Calculated properties

| Compound | Symmetry | Method | Remark | Result |
|---|---|---|---|---|
| Na(111) [Im3̄m]/V₂AlC(0001) [P6₃/mmc] junction, lattice match 2 | - | r2SCAN+rVV10 | - | work of separation 1.41 J/m²; shortest distance across 2.86 Å; contact potential -2.24 eV |
| Re(101̄0) [P6₃/mmc]/GaN(100) [F4̄3m] junction | - | r2SCAN+rVV10 | this method failed a lab check: work of separation | work of separation 5.22 J/m² |
| PbBi₂S₄(001) [Pnma]/NdOCl(001) [P4/nmm] junction | - | r2SCAN+rVV10 | - | work of separation 0.433 J/m²; shortest distance across 3.11 Å; interface dipole -0.170 eV |
| Na(110) [Im3̄m]/TiPtGe(110) [F4̄3m] junction | - | r2SCAN+rVV10 | this method failed a lab check: work of separation | work of separation 1.68 J/m² |
| R-3m RbTbSe2(10-14) on Pn-3m Cu2O(110) | - | r2SCAN+rVV10 with HSE06 band edges | 4f levels left out | valence offset (film less substrate) -0.351 eV; conduction offset (film less substrate) 0.235 eV |
| NbP(101) [I4₁md] on RbGeI₃(110) [Pm3̄m] | - | r2SCAN+rVV10 with HSE06 band edges | this method failed a lab check: a barrier's change between two metals on one substrate | electron barrier 1.14 eV; hole barrier -0.782 eV |
| ScPdSb(100) [F4̄3m]/PbBrF(001) [P4/nmm] junction | - | r2SCAN+rVV10 | - | work of separation 0.459 J/m²; shortest distance across 2.72 Å; interface dipole -0.0923 eV |
| ZnₓCd₁₋ₓSe (x = 0.5625)/InₓGa₁₋ₓAs (x = 0.5) heterostructure on InP(110) | - | HSE06 + spin-orbit coupling | - | hole barrier from the first layer into the second -0.895 eV; calculated first layer's gap 1.76 eV; calculated second layer's gap 0.644 eV |
| (0001) Hg₆BaNa surface | P6̄m2, hexagonal | r²SCAN | - | surface energy 0.41 J/m2 |
| PdCoO₂(0001) [R3̄m] on TmOI(001) [P4/nmm], lattice match 2 | - | r2SCAN+rVV10 with HSE06 band edges | this method failed a lab check: a barrier's change between two metals on one substrate; 4f levels left out | electron barrier 1.14 eV; hole barrier 2.88 eV |
| BaPd(010) [Cmcm] on NbRuSb(110) [F4̄3m], lattice match 2 | - | r2SCAN+rVV10 with HSE06 band edges | this method failed a lab check: a barrier's change between two metals on one substrate | electron barrier 0.513 eV; hole barrier 0.480 eV |
| Pnma Sr2Sn(001) on Pnma Sr2Si(001) | - | r2SCAN+rVV10 with HSE06 band edges | - | valence offset (film less substrate) 0.419 eV; conduction offset (film less substrate) 0.154 eV |
| PdTe₂ contact to MoS₂ monolayer | - | r2SCAN+rVV10 with HSE06 band edges | this method failed a lab check: a barrier's change between two contacts, against spectra | electron barrier 0.659 eV; hole barrier 1.42 eV |
| Gd₂Sn₂O₇(110) [Fd3̄m] with a SrSiO₃(111̄) [C2/c] overlayer | - | r2SCAN+rVV10 with HSE06 band edges | 4f levels left out | valence offset (film less substrate) -1.18 eV; conduction offset (film less substrate) 0.727 eV |
| VB(001) [Cmcm]/MoS₂(0001) [P6₃/mmc] junction | - | r2SCAN+rVV10 | this method failed a lab check: work of separation | work of separation 1.25 J/m² |
| PdSe₂/SnS₂ van der Waals heterostructure | - | r2SCAN+rVV10 with HSE06 band edges | - | electron barrier from the lower sheet into the upper 1.16 eV |
| ZrTe₂(0001) [P3̄m1]/Tl₂BeF₄(100) [Pnma] junction | - | r2SCAN+rVV10 | - | shortest distance across 3.33 Å; interface dipole -0.106 eV |
| CaZrO₃(010) [Pnma]/Ca₃WO₆(001) [P2₁/c] junction | - | r2SCAN+rVV10 | - | work of separation 2.97 J/m²; shortest distance across 2.01 Å; interface dipole 1.07 eV |
| MnPt(101) [P4/mmm]/MgF₂(101) [P4₂/mnm] junction | - | r2SCAN+rVV10 | this method failed a lab check: work of separation | work of separation 1.00 J/m² |
| P4/mmm SrNb4O6(001) on Pm-3m NbO(100) | - | r2SCAN+rVV10 | - | work of separation 3.84 J/m²; shortest distance across 2.11 Å; contact potential -0.261 eV |
| Li on BP(001) | - | r2SCAN with HSE06 band edges | this method failed a lab check: a barrier's change between two contacts on one III–V crystal; this method failed a lab check: a barrier's change between two nitrides or other such compounds on Si or Ge | electron barrier 0.718 eV; hole barrier 1.23 eV |
| SrS(100) [Fm3̄m]/BaHfN₂(001) [P4/nmm] junction | - | r2SCAN+rVV10 | - | work of separation 1.08 J/m²; shortest distance across 2.94 Å; interface dipole 1.70 eV |
| C2/m AlNbO4(001) on Fm-3m LiI(111) | - | r2SCAN+rVV10 with HSE06 band edges | - | valence offset (film less substrate) -3.64 eV; conduction offset (film less substrate) -3.49 eV |
| Ta(110) [Im3̄m]/La₂O₂S(0001) [P3̄m1] junction, lattice match 2 | - | r2SCAN+rVV10 | this method failed a lab check: work of separation | work of separation 1.85 J/m² |